Simulation summary

Compound	Case	Theory	Remark	Result
a-SiOCN containing 11 at.% H (Si40O40N18C10H14 cell)	reaction Si-N + H2S → Si-SH + H-N of one molecule with one Si-N bond, one reaction site chosen for its low-lying saddle point, scissile bond 1.72 Å, target Si with a first shell of 1 O and 3 N, leaving N with 1 H and 2 Si at 116° and 116° to the scissile bond	transition-state theory on r2SCAN+rVV10	not checked against measurements; the glass is a bond-switching model; the attacked bond doesn't fully break; no tunnelling or back reaction	common logarithm of the preexponential factor A in s⁻¹ (T = 900 °C, zero-point contribution included) 10.9
SiO2 glass of ordinary density modelled by the bond-switching method	reaction Si-O + HBr → Si-Br + H-O of one molecule with one Si-O bond, representative scissile bond of 1.61 Å, attacked Si center 4-fold coordinated by O, departing O 2-fold by Si with a bond angle of 146°	transition-state theory on r2SCAN+rVV10	not checked against measurements; the glass is a bond-switching model; the attacked bond doesn't fully break; no tunnelling or back reaction	common logarithm of the preexponential factor A in s⁻¹ (T = 25 °C, zero-point contribution included) 12.3; log10(k/s⁻¹) at 400 °C, with the molecule already next to the bond 4.8; log10 of the number of reactions per bond per second at 400 °C when equilibrated with the gas at 1 bar -11.8; common logarithm of the preexponential factor A in s⁻¹ (T = 400 °C, zero-point contribution included) 12.3; log10(k/s⁻¹) at 900 °C, with the molecule already next to the bond 8.0; log10 of the number of reactions per bond per second at 900 °C when equilibrated with the gas at 1 bar -4.8
organosilicate glass (SiCOH) with one methyl group to each Si (modelled as Si22C22O33H66)	reaction Si-CH3 + CH3OH → Si-OCH3 + CH4 of one molecule with one Si-CH3 bond, at one 1.85 Å bond picked for a low product, with the attacked Si bonded to 3 O and 1 C, and the leaving C to 3 H and 1 Si at angles of 111°, 111° and 112° to the bond	transition-state theory on r2SCAN+rVV10	not checked against measurements; the glass is a bond-switching model; no tunnelling or back reaction	common logarithm of the preexponential factor A in s⁻¹ (T = 900 °C, zero-point contribution included) 12.7
vitreous Si4O5N2	reaction Si-N + H2 → Si-H + H-N of one molecule with one Si-N bond, at one 1.84 Å Si–N bond chosen for both a low-energy transition state and a low-energy product, with the attacked Si bonded to 3 O and 1 N and the leaving N bonded to 3 Si at 110° and 142° to the bond	transition-state theory on r2SCAN+rVV10	not checked against measurements; a learned potential made the glass; no tunnelling or back reaction	common logarithm of the preexponential factor A in s⁻¹ (T = 25 °C, zero-point contribution included) 12.2; log10(k/s⁻¹) at 400 °C, with the molecule already next to the bond 5.3; log10 of the number of reactions per bond per second at 400 °C when equilibrated with the gas at 1 bar -3.2; common logarithm of the preexponential factor A in s⁻¹ (T = 400 °C, zero-point contribution included) 12.1; log10(k/s⁻¹) at 900 °C, with the molecule already next to the bond 8.1; log10 of the number of reactions per bond per second at 900 °C when equilibrated with the gas at 1 bar 1.0